HSE06 run on monoclinic hafnia, defect pair of substitutional S on the O site and substitutional W on the Hf site, charge -1, spin 3/2, on the O site with 3 Hf at a mean 2.08 Å, about C1 symmetry, nucleus: O with 1 W at 2.08 Å and 3 Hf at 2.08 to 2.19 Å, 2.08 Å from the atom with the most spin finished: isotropic ¹⁷O hyperfine coupling a = -0.85 MHz, axial ¹⁷O hyperfine coupling b (A∥ = a + 2b) = 1.87 MHz, quadrupole coupling eQVzz/h of ¹⁷O = -1.37 MHz, field-gradient asymmetry η = 0.32, net spin on the atom (in its Voronoi cell) = 0.111 electrons, net p spin on the atom (in its PAW sphere) = 0.034 electrons